DFT results

Q: What does PBE+rVV10L give for the (0001) surface of ilmenite-type MgGeO3 (R-3) (13.8 Å film) (remark: doubtful: it includes the strain energy of another functional's geometry)?
A: The surface energy γ is 1.19 J/m2.

Task: estimate the SevenNet-0+D3(BJ) (machine-learned potential) result for a trigonal ScInAlN3(11-20) slab (P3m1, no. 156) (t_film = 9.4 Å).
Answer: surface energy γ 2.01 J/m2

Task: estimate the PET-OMAD-S (machine-learned potential) result for the (11-20) surface of AlBAs2 (R3m) (16.4 Å film).
Answer: surface energy γ 0.53 J/m2

Q: What does PBE give for a wurtzite gallium mononitride(10-10) slab (t_film = 5.5 Å) (remark: doubtful: it includes the strain energy of another functional's geometry)?
A: The surface energy γ is 1.49 J/m2.

Task: estimate the PBE result for a tetragonal MoIrCuAl6(100) slab (I4mm, no. 107) (t_film = 4.0 Å) (remark: doubtful: it includes the strain energy of another functional's geometry).
Answer: surface energy γ 1.35 J/m2

Task: estimate the optB86b-vdW result for an orthorhombic FeTeS(100) slab (Pmn2_1, no. 31) (t_film = 9.0 Å) (remark: doubtful: it includes the strain energy of another functional's geometry).
Answer: surface energy γ 1.28 J/m2

Q: What does PET-MAD-S 1.6 (machine-learned potential) give for an orthorhombic Ga3AsSb2(100) slab (Imm2, no. 44) (t_film = 6.3 Å)?
A: The surface energy γ is 0.60 J/m2.

Q: What does PBEsol give for a cubic TaAg3(111) slab (Pm-3m, no. 221) (t_film = 9.6 Å) (remark: doubtful: it includes the strain energy of another functional's geometry)?
A: The surface energy γ is 1.24 J/m2.

Q: What does PBEsol give for an orthorhombic tungsten monophosphide(100) slab (t_film = 8.5 Å)?
A: The surface energy γ is 2.52 J/m2.

Q: What does r²SCAN give for a rhombohedral BiAlO3(11-20) slab (R3c, no. 161) (t_film = 5.4 Å)?
A: The surface energy γ is 0.94 J/m2.

Task: estimate the LDA result for the (010) surface of InSc2N3 (Immm) (9.1 Å film) (remark: doubtful: it includes the strain energy of another functional's geometry).
Answer: surface energy γ 1.29 J/m2

Q: What does SevenNet-l3i5 (machine-learned potential) give for a wurtzite zinc telluride(11-20) slab (P6_3mc, no. 186) (t_film = 4.4 Å)?
A: The surface energy γ is 0.15 J/m2.
Experimentally, ZnTe (F-43m) has a surface energy of 0.56 J/m² ((110) face, fracture energy, fracture experiments).

Task: estimate the LDA result for the (11-20) surface of TlGaPAs (R3m) (4.1 Å film).
Answer: surface energy γ 0.54 J/m2

Q: What does PBE give for the (10-10) surface of WC (P63/mmc) (10.1 Å film)?
A: The surface energy γ is 2.48 J/m2.
When WC (P-6m2) is measured, the mean surface energy is 2.8 J/m².

Task: estimate the PBEsol result for the (11-20) surface of HgMg3S2Se2 (P3m1) (10.4 Å film).
Answer: surface energy γ 0.44 J/m2

Task: estimate the MACE-MPA-0 (machine-learned potential) result for a trigonal CuZnO2(11-20) slab (P3m1, no. 156) (t_film = 6.4 Å).
Answer: surface energy γ 0.70 J/m2